Q: What does r²SCAN give for ZnCu2Al3 (space group P4/mmm)?
A: The density is 5.429 g cm⁻³, the average nearest-neighbor distance is 2.619 Å, the unit cell dimension a is 3.252 Å, the lattice constant c is 7.907 Å and the avg. NN distance at the Zn site (10 neighbors) is 2.660 Å.

Q: What does GGA-PBEsol give for Co₉AgCu₂ (space group P1̄) (P1̄ ordered phase, 67% dissimilar pairs)?
A: The density is 9.530 g cm⁻³, the average nearest-neighbor distance is 2.434 Å, the unit cell dimension a is 4.336 Å, the cell length b is 6.643 Å and the lattice constant c is 9.684 Å.

Task: estimate the r²SCAN result for AgHg2InSe4 (space group P1).
Answer: density 6.752 g cm⁻³, average nearest-neighbor distance 2.619 Å, unit cell dimension a 7.483 Å, cell length b 7.501 Å and lattice constant c 8.710 Å

Q: What does GGA-PBEsol give for CaLaAuCd (space group F4̄3m)?
A: The density is 7.834 g cm⁻³, the average nearest-neighbor distance is 3.227 Å, the unit cell dimension a is 7.454 Å and the avg. NN distance at the Cd site (8 neighbors) is 3.227 Å.

Q: What does r²SCAN give for Ru₆BSi₂ (space group P6̄2m)?
A: The density is 10.09 g cm⁻³, the average nearest-neighbor distance is 2.338 Å, the unit cell dimension a is 6.776 Å, the lattice constant c is 2.787 Å and the average first-shell bond length around the Ru site is 2.611 Å.

Task: estimate the r²SCAN result for YLu₂NbO₇ (space group Cmcm).
Answer: density 7.653 g cm⁻³, average nearest-neighbor distance 2.070 Å, unit cell dimension a 10.40 Å, cell length b 7.259 Å, lattice constant c 7.399 Å and avg. NN distance at the Y site (8 neighbors) 2.476 Å

As measured, unstrained Ge3N4 (γ, spinel, Fd-3m) has a density of 6.57 g/cm³.
Q: What does HSE give for spinel germanium nitride (ε_biax = -2.4% in the (110) plane)?
A: The density is 6.882 g cm⁻³, the average nearest-neighbor distance is 1.883 Å, the shortest center-to-vertex distance in the N coordination polyhedron is 1.846 Å, the longest N bond length in the first coordination shell is 1.971 Å and the (110) out-of-plane strain is 1.160 %.

Q: What does GGA-PBEsol give for Cd₄HgZnS₆ (space group P3m1)?
A: The density is 5.265 g cm⁻³, the average nearest-neighbor distance is 2.472 Å, the unit cell dimension a is 4.064 Å, the lattice constant c is 20.02 Å and the avg. NN distance at the S site (4 neighbors) is 2.495 Å.

Q: What does r²SCAN give for CoNi8CuSn2 (space group P3m1)?
A: The density is 9.451 g cm⁻³, the average nearest-neighbor distance is 2.426 Å, the unit cell dimension a is 4.076 Å, the lattice constant c is 10.13 Å and the avg. NN distance at the Co site (8 neighbors) is 2.447 Å.

Q: What does rev-vdW-DF2 give for PNO₂Br₆ (space group C2/m)?
A: The density is 3.757 g cm⁻³, the average nearest-neighbor distance is 2.025 Å, the unit cell dimension a is 11.15 Å, the cell length b is 7.135 Å, the lattice constant c is 6.246 Å and the lattice angle β of the conventional cell is 98.12 degrees.

Q: What does GGA-PBEsol give for Ir₂Cu (space group P2/m)?
A: The density is 18.51 g cm⁻³, the average nearest-neighbor distance is 2.593 Å, the unit cell dimension a is 4.625 Å, the cell length b is 2.677 Å, the lattice constant c is 6.492 Å and the lattice angle β of the conventional cell is 90.14 degrees.

Task: estimate the r²SCAN result for MgSn₂S₂Se (space group I4mm).
Answer: density 4.617 g cm⁻³, average nearest-neighbor distance 2.597 Å, unit cell dimension a 4.094 Å, lattice constant c 17.37 Å and avg. NN distance at the Sn site (6 neighbors) 2.958 Å

Task: estimate the r²SCAN result for HgScAu (space group P6̄2m).
Answer: density 12.26 g cm⁻³, average nearest-neighbor distance 2.855 Å, unit cell dimension a 7.813 Å, lattice constant c 3.401 Å and avg. NN distance at the Hg site (12 neighbors) 3.083 Å

Task: estimate the GGA-PBEsol result for MgNi₂O₃ (space group Cmmm).
Answer: density 5.404 g cm⁻³, average nearest-neighbor distance 1.906 Å, unit cell dimension a 3.774 Å, cell length b 10.77 Å, lattice constant c 2.869 Å and avg. NN distance at the Ni site (4 neighbors) 1.872 Å

Q: What does r²SCAN give for CuCo₂Al₃ (space group I4/mmm)?
A: The density is 6.166 g cm⁻³, the average nearest-neighbor distance is 2.452 Å, the unit cell dimension a is 4.016 Å, the lattice constant c is 17.52 Å and the avg. NN distance at the Cu site (8 neighbors) is 2.498 Å.

Q: What does GGA-PBEsol give for Sr₂SnSb₂ (space group Cmc2₁)?
A: The density is 5.340 g cm⁻³, the average nearest-neighbor distance is 3.061 Å, the unit cell dimension a is 4.512 Å, the cell length b is 21.22 Å, the lattice constant c is 6.982 Å and the avg. NN distance at the Sn site (4 neighbors) is 3.024 Å.

Task: estimate the r²SCAN result for Mg₄CuZnGa₂ (space group R3̄m).
Answer: density 4.406 g cm⁻³, average nearest-neighbor distance 2.782 Å, unit cell dimension a 4.599 Å, lattice constant c 22.57 Å and average first-shell bond length around the Mg site 2.930 Å

Q: What does r²SCAN give for Sc2Ni2Zn (space group Immm)?
A: The density is 5.768 g cm⁻³, the average nearest-neighbor distance is 2.481 Å, the unit cell dimension a is 4.079 Å, the cell length b is 5.150 Å, the lattice constant c is 7.473 Å and the average first-shell bond length around the Ni site is 2.347 Å.

Q: What does r²SCAN+D3(BJ) give for CTe2 (space group Cmce)?
A: The density is 4.336 g cm⁻³, the average nearest-neighbor distance is 1.908 Å, the cell length b is 6.343 Å and the average first-shell bond length around the Te site is 1.908 Å.

Task: estimate the r²SCAN result for CuRhAl4 (space group Cmmm).
Answer: density 5.395 g cm⁻³, average nearest-neighbor distance 2.601 Å, unit cell dimension a 4.541 Å, cell length b 8.099 Å, lattice constant c 4.593 Å and avg. NN distance at the Cu site (14 neighbors) 2.819 Å

Q: What does HSE give for MgCd₂Zn₂O₅ (space group P1) (ordered Cm structure)?
A: The density is 5.631 g cm⁻³ and the average nearest-neighbor distance is 2.019 Å.

Q: What does r²SCAN+D3(BJ) give for NbTi₂S₂Se₄ (space group P3m1)?
A: The density is 4.838 g cm⁻³, the average nearest-neighbor distance is 2.531 Å, the unit cell dimension a is 3.424 Å, the lattice constant c is 19.22 Å and the avg. NN distance at the Nb site (6 neighbors) is 2.495 Å.

Q: What does r²SCAN give for V₂CrRu₉ (space group P4/mmm)?
A: The density is 11.03 g cm⁻³, the average nearest-neighbor distance is 2.642 Å, the unit cell dimension a is 3.763 Å, the lattice constant c is 11.30 Å and the avg. NN distance at the Ru site (12 neighbors) is 2.662 Å.

Q: What does r²SCAN give for Cu8AgAu (space group P2/m)?
A: The density is 10.47 g cm⁻³, the average nearest-neighbor distance is 2.530 Å, the unit cell dimension a is 4.620 Å, the cell length b is 2.663 Å, the lattice constant c is 10.60 Å and the lattice angle β of the conventional cell is 98.54 degrees.